DFT results

orthorhombic ordered Hg$_{0.25}$Zn$_{0.75}$S$_{0.5}$Se$_{0.5}$ [Pmm2, no. 25]
functional: r2SCAN meta-GGA
lattice constant a: 3.966 Å
b: 3.991 Å
lattice constant c: 11.44 Å

Al5P2As3 [R3m], neutral As-on-P antisite (site 1 of 2), 40-atom cell
functional: r2SCAN meta-GGA
mean radial shift ⟨Δr⟩ of the defect's first neighbours (negative if inward): 0.054 Å
maximum displacement of a host atom from its unrelaxed position: 0.068 Å

orthorhombic C$_{2}$NiY [Amm2, no. 38], (010) slab, d$_{slab}$ = 4.5 Å
functional: MACE-MPA-0 (machine-learned potential)
surface energy: 2.04 J/m²

orthorhombic GeSiW [Cmcm, no. 63]
functional: PW91
remark: doubtful: it includes the strain energy of another functional's geometry
ΔE$_{f}$: -0.04 eV per atom

monoclinic NbS$_{6}$TaW [Cm, no. 8]
functional: optB88-vdW
remark: doubtful: it includes the strain energy of another functional's geometry
ΔE$_{f}$: -1.24 eV per atom

tetragonal MoNTi [I-4m2, no. 119], (100) slab, d$_{slab}$ = 6.3 Å
functional: DFT (PBEsol)
surface energy: 2.14 J/m²

hexagonal molybdenum phosphide [P-6m2, no. 187], (11-20) slab, d$_{slab}$ = 6.4 Å
functional: PW91
remark: doubtful: it includes the strain energy of another functional's geometry
surface energy: 2.31 J/m²

Mo$_{3}$S$_{3}$Se$_{5}$Ta, nanosheet
functional: PET-OMat-S (machine-learned potential)
mixing energy relative to isostructural Mo$_{4}$Se$_{5}$S$_{3}$ and Ta$_{4}$Se$_{5}$S$_{3}$ sheets: -1.416 meV/atom

hexagonal PbTe$_{2}$Zn [P6$_{3}$mc, no. 186], nanosheet, 2-layer
functional: HSE06 hybrid DFT
theoretical band gap E$_{g}$: 1.31 eV

orthorhombic AlIn$_{2}$P$_{2}$Sb [Imm2, no. 44], neutral vacancy on the P sublattice (next to 2 Al and 2 In), 30 atoms per supercell
functional: r2SCAN meta-GGA
mean radial shift ⟨Δr⟩ of the defect's first neighbours (negative if inward): -0.271 Å
maximum displacement of a host atom from its unrelaxed position: 0.646 Å

beta-cristobalite silicon dioxide [I-42d, no. 122], (110) slab, d$_{slab}$ = 8.9 Å
functional: PBE+D4
surface energy: 2.08 J/m²
experimental value: SiO2 (amorphous): mean surface energy = 0.259 J/m² (296 K, surface in air, HF solution calorimetry)

orthorhombic ordered TaAs$_{0.5}$P$_{0.5}$ [Imm2, no. 44]
functional: optB88-vdW
DOS within ~0.2 eV of E$_{F}$: 0.123 states/eV per atom

monoclinic ordered Mg$_{0.4}$Hg$_{0.2}$Zn$_{0.4}$Te [Cm, no. 8], neutral vacancy on the Te sublattice (site 4 of 5), pure-element reservoirs, 30-atom supercell
functional: DFT (PBE)
E$_{form}$: 2.77 eV

monoclinic InO$_{7}$ScSi$_{2}$ [C2, no. 5], N on the O site (site 3 of 4), dopant: N, 14.3%
functional: DFT (PBEsol)
total spin magnetic moment of the cell: 1 Bohr magnetons
highest spin moment of any atom: 0.499 Bohr magnetons

monoclinic ordered Ge$_{0.25}$Si$_{0.75}$O$_{2}$ [P2/m, no. 10], neutral vacancy on the Ge sublattice, pure-element reservoirs, 72-atom supercell
functional: DFT (PBE)
E$_{form}$: 10.20 eV

hexagonal ordered FeGe$_{0.5}$Si$_{0.5}$ [P-6m2, no. 187], Ga on the Si site (site 1 of 3), substituted fraction x = 1/9
functional: DFT (PBEsol)
DOS within ~0.4 eV of E$_{F}$: 0.764 states/eV per atom
spin polarization around the Fermi energy: -56.93 %
total spin magnetic moment of the cell: 21.93 Bohr magnetons
highest spin moment of any atom: 1.296 Bohr magnetons